First-principles data

theta-Al2O3 (space group C2/m, No. 12), complex of an O vacancy defect and a Ga atom occupying an Al lattice site, charge +1, spin 1/2, on the Al site with 4 O at a mean 1.77 Å and the O site with 3 Al at a mean 1.83 Å, about Cs symmetry, nucleus: Al with 5 O at 1.83 to 1.96 Å, 3.36 Å from the atom with the most spin, mean of 2 alike / DD-PBE0 on HSE06 geometries (remark: this charge is never the stable one) / quadrupole coupling eQVzz/h of ²⁷Al 8.44 MHz / net spin on the atom (in its Voronoi cell) 0.076 electrons
α-cristobalite SiO2(101) with 4.9 single silanols per nm², reaction O-Ta(NMe2)4* + O3 → O-Ta(NMe2)3(NMeCH2-OOOH)* (oxidant's insertion; following O-H* + Ta(NMe2)5 → O-Ta(NMe2)4* + HNMe2; the grafted Ta is bonded to one O of the surface), 1.63 nm² cell / transition-state theory on ωB97M-V//r²SCAN+rVV10 (remark: not checked against measurements; a higher saddle may lie on the way; a spin crossing wasn't calculated; an electron probably moves on adsorption; one determinant describes ozone poorly; the surface has already gained unpaired spins) / log10 of the rate constant of crossing the barrier in s⁻¹ (from the adsorbed state, 100 °C) 2.9 / log10 of the rate constant of crossing the barrier in s⁻¹ (from the adsorbed state, 200 °C) 4.8 / log10 of the rate constant of crossing the barrier in s⁻¹ (from the adsorbed state, 300 °C) 6.0 / log10 of the rate constant of crossing the barrier in s⁻¹ (from the adsorbed state, 400 °C) 6.8
SiH3CH3* → CH3* + SiH3* on I-precovered, Si-terminated TaSi2(10-12) (6.5 I/nm²), 1.53 nm² of surface per periodic cell / harmonic transition-state theory on r²SCAN+rVV10//rev-vdW-DF2 (remark: the same calculation in rev-vdW-DF2 missed its lab check on clean surfaces' barriers; the surface itself rearranges; the layer rearranges into a higher form than its reference, and a lower one may exist; an adsorbed state may be short-lived; the barrier may be far too high, as the path may not begin at the reactant's lowest pose; the search may have missed a lower arrangement of the layer; only an estimate, as no saddle converged) / log10 of the backward rate constant in s⁻¹ (300 °C, per site at unit coverages) 8.2
interstitial H near the interface of pseudomorphic Si on Si0.75Ge0.25(001), 2.7 Å into the Si0.75Ge0.25 from interface 1, bonded to 2 Si at charge +1, bonded to 1 Si at charge -1, Fermi level at the VBM of Si0.75Ge0.25, against H2 molecules / HISS (remark: one site in one model; not checked against measurements) / formation energy (charge +1) 0.86 eV / formation energy (charge 0) 1.82 eV / formation energy (charge -1) 2.52 eV
Ru(chd) adsorbed on Ru(10-15) precovered with 13.3 O per nm², 1.35 nm² cell, chd: 1,3-cyclohexadiene / r²SCAN+rVV10//rev-vdW-DF2 (remark: the same calculation in rev-vdW-DF2 missed its lab check on clean surfaces; the layer rearranges into a higher form than its reference, and a lower one may exist; the search may have missed a lower arrangement of the layer) / formation energy (against Ru(s), CH4(g) and H2(g)) 5.96 eV
reaction Si3H8* → SiH3SiHSiH3* + H* on Si-terminated IrSi(011) (axes b < a < c) precovered with 4.4 PF3 per nm², 1.57 nm² of surface per periodic cell / RPBE//rev-vdW-DF2 / energy of the transition state relative to the gas-phase reactant 2.62 eV
amorphous InGaZnO_x (In/Ga/Zn molar ratio 3/2/1), O atom (bonded to 1 In, 2 Ga and 1 Zn; to 2 In, 1 Ga and 1 Zn without the defect; 2.89 Å from the defect) at an O vacancy with one H 6.8 Å away (charge +1; as H on metal; the missing O was bonded to 2 In, 1 Ga and 1 Zn; the metals nearest to the vacant site are Zn at 1.9 Å, In at 1.9 Å, Ga at 2.3 Å, In at 2.5 Å and In at 3.4 Å) / HSE06 on r²SCAN geometries (remark: such values missed their lab check; a learned potential made the glass; includes a lasting rearrangement of the glass) / quadrupole coupling C_Q of ¹⁷O 4.20 MHz
polar orthorhombic (Pca21) ZrO2 with Zn on 3.12% of the cation sites and compensating vacancies on 1.56% of the O sites, (111) film with εxx = εyy = 0% in the film plane, one Zr31ZnO63 SQS supercell, homogeneous reversal via space group Pbcm, O atoms traversing the cation planes / DFT-LDA (remark: the same calculation in r2SCAN+rVV10 missed its lab check; real films switch at far lower fields) / intrinsic coercive field from the path's steepest slope (forward) 14.9 MV/cm / intrinsic coercive field from the path's steepest slope (backward) 14.1 MV/cm
V_As–2F complex near the Al2O3/As-terminated GaAs(001) interface, top interface Al2O3/GaAs(001) with As termination, no. 1, 0.7 Å on the GaAs side / HSE (remark: one site in one model; includes a wider rearrangement of the stack; the defect moves or rebonds away from this site; this method missed its lab check) / transition level above valence band of GaAs (+1/-1) 0.93 eV
indium zinc oxide (amorphous, 5 In per 1 Zn), In atom (bonded to 6 O; 2.61 Å from the defect) (the lower in coupling of 2 such) at interstitial H (charge -1; as a hydroxyl; nearest metals Zn at 2.5 Å, In at 2.6 Å, In at 2.6 Å, In at 2.7 Å and In at 3.1 Å) / LAK on r²SCAN geometries (remark: such values missed their lab check, which had only other elements; a learned potential made the glass; it may ionize in a larger cell; metals trap two of the electrons, and in HSE06 such forms are almost never as stable as charge +1; includes a lasting rearrangement of the glass) / quadrupole coupling C_Q of ¹¹⁵In -311 MHz
amorphous InGaZnO_x (In/Ga/Zn molar ratio 3/1/1), O atom (bonded to 2 In and 1 Ga; 3.98 Å from the defect) at interstitial H (charge -1; as a hydroxyl; nearest metals Ga at 2.6 Å, Ga at 2.7 Å, In at 2.7 Å, In at 2.8 Å and In at 3.2 Å) / r²SCAN (remark: not checked against measurements; a learned potential made the glass; metals trap two of the electrons, and in HSE06 such forms are almost never as stable as charge +1; without the cell's charged background, about 0.2 eV higher per unit of positive charge; with the core hole its sign may differ) / initial-state O 1s binding-energy shift (relative to its element's mean in the defect-free film) 0.01 eV / initial-state O 1s binding-energy shift (relative to the same atom without the defect) -0.05 eV
vitreous TiO2, reaction Ti-O + H2S → Ti-SH + H-O of one molecule with one Ti-O bond, single typical site: bond length 1.96 Å, Ti under attack with 6 O neighbors, departing O with 3 Ti neighbors and angles to the bond of 99° and 102° / PBE0-D3(BJ) on r²SCAN+rVV10 geometries (remark: not checked against measurements; a learned potential made the glass; other bonds change too; the search is unsure in glasses with a metal) / energy of the molecule beside the bond before it reacts (relative to the free gas and the empty glass) 2.29 eV
Mo(110) (clean surface), O atom (bonded to C and Ti, and to 2 Mo of the surface) of intact adsorbed Ti(OiPr)4, adsorbed at an areal density of 0.65/nm² / PBEsol ΔSCF on r²SCAN+rVV10 geometries (remark: its lab check passed, but had no case like this) / core-level O 1s binding energy (from the Fermi level, calibrated to one measured line) 532.17 eV
amorphous HfO2 surface at a coverage of 6.7 F atoms per nm², intact adsorbed trisilylamine, adsorbed at an areal density of 0.84/nm² / r²SCAN on r²SCAN+rVV10 geometries (remark: one small patch, and a learned potential made the glass; the surface is metastable, as it has a lower form) / shift of the vacuum level by the adsorbate (relative to the adsorbate-free surface) -0.58 eV
loss of a C atom from CCHCHC* to the Pt(111) surface, leaving CHCHC* + C* / harmonic transition-state theory on RPBE//rev-vdW-DF2 / log10 of the forward rate constant in s⁻¹ (200 °C) -6.0 / log10 of the forward rate constant in s⁻¹ (300 °C) -2.6 / log10 of the forward rate constant in s⁻¹ (400 °C) -0.2 / log10 of the backward rate constant in s⁻¹ (300 °C, per site at unit coverages) 1.7
HfZrO4 (space group Pc, No. 7), complex of an Y atom occupying a Hf lattice site and a N atom occupying an O lattice site, polar orthorhombic phase, Hf and Zr in alternate (001) planes, charge 0, at a 3-fold site of O, C1 symmetry, local vibrational mode: the only one, an asymmetric O-N-Zr stretch / r²SCAN (remark: its lab check passed, but had no case like this; may lie within the host's longitudinal optical band) / harmonic wavenumber 823 cm-1 / harmonic wavenumber (¹⁵N in place of ¹⁴N at the defect's N) 808 cm-1 / harmonic wavenumber (¹⁸O in place of ¹⁶O at an O 1.53 Å from the defect's N) 810 cm-1
CoSi (space group P213, No. 198), freestanding NW (wire axis ∥ [100], D = 0.78 nm), 20 atoms per unit cell, composition Co10Si10, T = 300 K, transport along the wire axis / RPBE on rescaled r²SCAN geometries (remark: not checked against measurements; functionals differ widely on its moments) / ballistic conductance (Fermi level shifted by -0.1 eV) 1.49 G₀ / ballistic conductance (Fermi level shifted by +0.2 eV) 2.73 G₀
amorphous TiSi2O6, one He atom / r²SCAN on r²SCAN+rVV10 geometries (remark: not checked against measurements; a learned potential made the glass; in some cells counted from a lower form of the glass) / solution energy at the lowest site (from the free gas, negative if bound, median over 5 cells) 0.00 eV
the aqueous cleavage of the Si-N bond of Si(NH2)3-NH2 (a cluster model of silicon nitride) by F⁻, 1 further explicit water, etchant at 1 mol/L, associative path / PBE0-D3(BJ)/SMD//B3LYP-D4 (remark: this method missed its lab check; the change with temperature is unreliable; with so few waters the barrier may be far off; ωB97M-V's Si-N barriers are far below those from measured etch rates) / log10 of the Eyring rate per bond in s⁻¹ (80 °C, 1 mol/L of etchant) 2.3
amorphous InGaZnO_x (In/Ga/Zn molar ratio 1/1/2), O atom (bonded to 1 In, 1 Ga and 1 Zn; 3.48 Å from the defect) at an O vacancy holding one H (charge -1; as H on metal; the missing O was bonded to 2 Ga and 1 Zn; nearest metals Ga at 1.5 Å, Ga at 1.7 Å, Zn at 2.1 Å, Zn at 3.2 Å and Zn at 3.4 Å) / HSE06 on r²SCAN geometries (remark: such values missed their lab check; a learned potential made the glass; metals trap two of the electrons, and in HSE06 such forms are almost never as stable as charge +1) / quadrupole coupling C_Q of ¹⁷O 4.78 MHz
polar orthorhombic (Pca21) Hf0.5Zr0.5O2 with Ba on 3.12% of the cation sites and compensating vacancies on 1.56% of the O sites, Zr16Hf15BaO63 SQS (one configuration), (001) film strained biaxially by -2%, collective polarization reversal with role reversal of polar and spacer layers / r²SCAN+rVV10 / volume per cation site (at the transition state) 32.99 Å³ / calculated band gap (at the transition state) 4.29 eV
amorphous InGaZnO_x (In/Ga/Zn molar ratio 1/4/1), Ga atom (neighbours O at 1.94, 1.95, 1.99, 2.13 and 2.14 Å; H at 1.66 Å; nearest metal Zn at 2.63 Å; 1.66 Å from the defect) at an O vacancy holding two H (charge 0; as two H on metals; the missing O was bonded to 3 Ga and 1 Zn; nearest metals Ga at 1.7 Å, Ga at 2.0 Å, Ga at 2.4 Å, Zn at 2.7 Å and Ga at 3.5 Å) / LAK ΔSCF on r²SCAN geometries (remark: not checked against measurements; a learned potential made the glass) / core-level Ga 2p binding-energy shift (relative to its element's mean in the defect-free film) -0.35 eV
Si3N4 on Si(111), N atom (bonded to 1 H at 1.01 Å and 2 Si at 1.67 to 1.72 Å; 5.7 Å from the defect's centre; 1.5 Å into the amorphous Si3N4 from the interface) at an N vacancy (charge 0; spin moment 1 μB; 1.2 Å into the amorphous Si3N4 from the interface) in a stack / PBEsol ΔSCF on HSE06 geometries (remark: atoms' shifts narrowly missed their lab check; one small model of the interface; the mean of any spin-split line) / core-level N 1s binding-energy shift (relative to the same atom without the defect) -0.06 eV
(2×1) Si0.5Ge0.5(100) with one chlorine atom chemisorbed on each atom of the surface dimers, etch step (*Si)GeCl3 → *SiCl + GeCl2(g) (GeCl2 leaving; once the site has reacted with 2 HCl), reactant geometry at the Ge center: r(Ge-Cl) = 2.15, 2.15, 2.15 Å, r(Ge-Si) = 2.43 Å, the 2.15 and 2.43 Å bonds both dissociate, in-plane cell area 1.22 nm² / rev-vdW-DF2//r²SCAN+rVV10 (remark: r2SCAN+rVV10 missed its lab check on barriers; includes the strain of a crowded layer; one random arrangement of the alloy) / activation barrier 0.63 eV